DFT results

Calculations on NiAs-type titanium arsenide with DFT (PBEsol) yield an electronic density of states near the Fermi level (within about 0.2 eV) of 0.822 states/eV per atom and an avg. Fermi velocity vF of 2.733 10⁵ m/s.

Calculations on Ag1 Cu2 Sn1 in Amm2, #38 (+1% biaxial strain parallel to (100)) with DFT (PBEsol) yield an electronic density of states near the Fermi level (within about 0.2 eV) of 0.260 states/eV per atom, an E_strain of 1.131 meV per atom and a direction-averaged in-plane stress σip (positive for tension) of 1.241 GPa.

With DFT (PBEsol), we obtain for Mg2AsTe2 in P63/mmc (at 1.5 GPa) an electronic density of states near the Fermi level (within about 0.2 eV) of 0.664 states/eV per atom.

With r2SCAN meta-GGA, we obtain for C1 Mo1 N2 Ta2 in P-6m2, #187 an electronic density of states near the Fermi level (within about 0.2 eV) of 0.306 states/eV per atom.

With BLYP, we obtain for Al2 Cu1 Ni1 in P4mm, #99 (in the unit cell of PtCuAl₂) an electronic density of states near the Fermi level (within about 0.2 eV) of 0.484 states/eV per atom and an avg. Fermi velocity vF of 6.754 10⁵ m/s.

With DFT (PBEsol), we obtain for TiCrC2 in R-3m (+1% biaxial strain in the (0001) plane) an electronic density of states near the Fermi level (within about 0.2 eV) of 0.526 states/eV per atom, an avg. Fermi velocity vF of 2.741 10⁵ m/s, an E_strain of 3.484 meV per atom and a direction-averaged in-plane stress σip (positive for tension) of 6.107 GPa.

With DFT (PBE), we obtain for Bi2 Sr2 Zn1 in Ibam, #72 (uniaxial [001] strain of +2.4%) (remark: doubtful) an electronic density of states near the Fermi level (within about 0.2 eV) of 0.085 states/eV per atom.

With SCAN, we obtain for Ni1 Pt1 Si2 in Pmc2₁, #26 (uniaxial [010] strain of +3.6%) an electronic density of states near the Fermi level (within about 0.2 eV) of 0.279 states/eV per atom.

With DFT-LDA, we obtain for Pt1 S4 Ti1 in P-3m1, #164 an electronic density of states near the Fermi level (within about 0.2 eV) of 0.197 states/eV per atom.

Calculations on ZnB2CSi in Pmn21 with DFT (PBE) yield an electronic density of states near the Fermi level (within about 0.2 eV) of 0.110 states/eV per atom.

With DFT (PBE), we obtain for Pt1 Si1 V1 in F-43m, #216 an electronic density of states near the Fermi level (within about 0.2 eV) of 0.797 states/eV per atom, a spin polarisation near the Fermi level of 98.79 % and a largest on-site spin moment of 1.039 μ_B.

With DFT (PBE), we obtain for OsAgS3 in R3c (+2% biaxial strain in the (0001) plane) an electronic density of states near the Fermi level (within about 0.2 eV) of 0.721 states/eV per atom, an E_strain of 4.671 meV per atom and a direction-averaged in-plane stress σip (positive for tension) of 2.114 GPa.

With DFT (PBE), we obtain for Mo1 N2 Zr1 in P-6m2, #187 (+0.5% biaxial strain parallel to (0001)) an electronic density of states near the Fermi level (within about 0.2 eV) of 0.434 states/eV per atom, an avg. Fermi velocity vF of 4.411 10⁵ m/s, an E_strain of 1.165 meV per atom and a direction-averaged in-plane stress σip (positive for tension) of 2.460 GPa.

Calculations on InB4As5 in R3m with r2SCAN meta-GGA yield an electronic density of states near the Fermi level (within about 0.2 eV) of 0.205 states/eV per atom.

With r2SCAN meta-GGA, we obtain for Sb2 Sn3 in Pn-3m, #224 (in the unit cell of Sn₃As₂) (remark: doubtful: the k-mesh, or the interpolation on it, may be too coarse) an electronic density of states near the Fermi level (within about 0.2 eV) of 0.458 states/eV per atom.

With r2SCAN meta-GGA, we obtain for Ag1 H2 Zn1 in P4/mmm, #123 an electronic density of states near the Fermi level (within about 0.2 eV) of 0.157 states/eV per atom and an avg. Fermi velocity vF of 11.48 10⁵ m/s.

Calculations on Mn1 Nb1 Sn2 in P2₁, #4 with DFT (PBE) yield an electronic density of states near the Fermi level (within about 0.2 eV) of 0.689 states/eV per atom, a spin polarisation near the Fermi level of -3.14 % and a largest on-site spin moment of 3.022 μ_B.

With WC, we obtain for Au1 Cu2 in P6₃/mmc, #194 (external pressure of 6 GPa) an electronic density of states near the Fermi level (within about 0.2 eV) of 0.272 states/eV per atom.

With PW91, we obtain for C1 Ni6 Si2 in P-62m, #189 an electronic density of states near the Fermi level (within about 0.2 eV) of 0.313 states/eV per atom.

With DFT (PBE), we obtain for Co1 Cu2 Mo1 in Amm2, #38 (+3% strain along [100], no Poisson relaxation) an electronic density of states near the Fermi level (within about 0.2 eV) of 0.852 states/eV per atom, a spin polarisation near the Fermi level of -23.60 %, a largest on-site spin moment of 0.630 μ_B, an E_strain of 10.08 meV per atom and a longitudinal stress in uniaxial tension (+) or compression (−) of 8.534 GPa.

With LAK, we obtain for Bi1 La1 O6 Ti2 in P4/mmm, #123 an electronic density of states near the Fermi level (within about 0.2 eV) of 0.660 states/eV per atom.

With DFT (PBE), we obtain for Co2 Si2 Zr1 in I4/mmm, #139 (+2% biaxial strain parallel to (001)) an electronic density of states near the Fermi level (within about 0.2 eV) of 0.640 states/eV per atom, an E_strain of 10.32 meV per atom and a direction-averaged in-plane stress σip (positive for tension) of 5.869 GPa.

With r2SCAN+rVV10, we obtain for Ga2 Li1 Sc2 in P4/mbm, #127 (-1.2% biaxial strain parallel to (100)) an electronic density of states near the Fermi level (within about 0.2 eV) of 0.695 states/eV per atom.

With WC, we obtain for η-AuSn₄ in Ccce, #68 (+0.8% biaxial strain parallel to (010)) an electronic density of states near the Fermi level (within about 0.2 eV) of 0.451 states/eV per atom.